Crystal; Space group; Method; Remark; Heat of formation [eV per atom]; lab value
LaPtGe₃; I4mm; PET-OMAD-S (machine-learned potential); -; -0.78; -
LaN; I-43m; SevenNet-0 (machine-learned potential); -; -1.22; LaN (Fm-3m): formation enthalpy = -301.7 kJ/mol, or -1.5633 eV/atom (298 K)
RhPt₂Zn₄; I4/mmm; LDA; doubtful: it includes the strain energy of another functional's geometry; -0.42; -
Zr₄Co₄ZnAg; C2/m; AM05; doubtful: it includes the strain energy of another functional's geometry; -0.29; -
BeCdZn2Se4; Cm; r²SCAN; -; -0.80; -
TlTeS; P1; PBEsol; -; -0.15; -
BaSrGe4P4; P2/m; r²SCAN+rVV10; -; -0.46; -
SrNb₂O₆; C2/m; LDA; -; -3.24; -
SrCa₃TeS₃; Amm2; PET-MAD-S 1.6 (machine-learned potential); -; -2.30; -
Pt₃Se₄Te₂; C2/m; LDA; doubtful: it includes the strain energy of another functional's geometry; -0.37; -
Mn₄GaC; I422; SevenNet-l3i5 (machine-learned potential); "not the ground state; doubtful: it relaxed to a cell whose proportions differ from the given one's by over 8%"; 0.23; -
Mo₂Mn₃Si; R-3m; PBEsol; -; -0.29; -
Li₂MgCdP₂; P-4m2; r²SCAN; -; -0.74; -
CaSc₂AlO; P4/mmm; LAK; -; -1.43; -
RbBeAs; P-6m2; HSE06; -; -0.43; -
TiTa₂AlC₂; P6₃/mmc; rev-vdW-DF2; doubtful: it includes the strain energy of another functional's geometry; -0.78; -
Sc3AlN4; Cmmm; PET-OMAD-S (machine-learned potential); -; -1.84; -
LuVN2; P63/mmc; HSE06; -; -1.36; -
Sr₃AsP; Pmmn; SCAN+rVV10; -; -1.23; -
CsRbHgGeSe4; I222; r²SCAN+D3(BJ)-ATM; -; -0.84; -
SrHfPt; P4/nmm; LAK; -; -0.84; -
ScKF₄; P4/mmm; r²SCAN; -; -3.80; -
vacancy-ordered double perovskite Rb₂TiCl₆; -; LDA; doubtful: it includes the strain energy of another functional's geometry; -2.01; formation enthalpy = -1767 kJ/mol
SrCaAuSb; F-43m; PBEsol; -; -0.90; -